Simulation summary

According to HSE, the (110) surface of TiMo2 (space group I4/mmm) (6.6 Å film) (remark: doubtful: it includes the strain energy of another functional's geometry) has a surface energy σ of 2.8 J/m².

According to LDA, a (11-20)-oriented surface of Pb4SnSeTe4 (space group R-3m, No. 166) (t_film = 4.5 Å) (remark: doubtful: it includes the strain energy of another functional's geometry) has a surface energy σ of 0.3 J/m².

At the MACE-MPA-0 (machine-learned potential) level, a (100)-oriented surface of Sr2RuCuO6 (space group I4/m, No. 87) (t_film = 7.9 Å) shows a surface energy σ of 0.7 J/m².

According to PET-MAD-S 1.6 (machine-learned potential), a (100)-oriented surface of Lu2TlF7 (space group Cmmm, No. 65) (t_film = 6.9 Å) has a surface energy σ of 0.5 J/m².

According to mBEEF, a (101)-oriented surface of TaW4Mo5 (space group P4/mmm, No. 123) (t_film = 12.4 Å) (remark: doubtful: it includes the strain energy of another functional's geometry) has a surface energy σ of 3.6 J/m².

At the PET-OMat-S (machine-learned potential) level, the (101) surface of WMo4Si3 (space group I4/mcm) (8.7 Å film) shows a surface energy σ of 2.3 J/m².

At the GGA-PBEsol level, a (10-10)-oriented surface of CdSn3Se4 (space group R-3m, No. 166) (t_film = 4.8 Å) (remark: doubtful: the cells may differ in a second way, such as a distortion that only some of them made, so their differences needn't come from the stated change) shows a surface energy σ of 0.3 J/m².

According to HISS, the (100) surface of GaAlAsSb (space group Pmm2) (18.8 Å film) (remark: doubtful: it includes the strain energy of another functional's geometry) has a surface energy σ of 0.7 J/m².

According to PET-OMat-S (machine-learned potential), a (110)-oriented surface of Ti3TaCoAl5 (space group P4mm, No. 99) (t_film = 7.9 Å) has a surface energy σ of 1.7 J/m².

According to vdW-DF3-opt2, a (11-20)-oriented surface of aluminum diboride (space group P6/mmm, No. 191) (t_film = 9.0 Å) has a surface energy σ of 2.3 J/m².

At the PET-OMat-S (machine-learned potential) level, a (11-20)-oriented surface of HfZrN (space group P3m1, No. 156) (t_film = 11.3 Å) shows a surface energy σ of 1.9 J/m².

According to r²SCAN, a (11-20)-oriented surface of ScSnO2 (space group R-3m, No. 166) (t_film = 8.0 Å) has a surface energy σ of 1.1 J/m².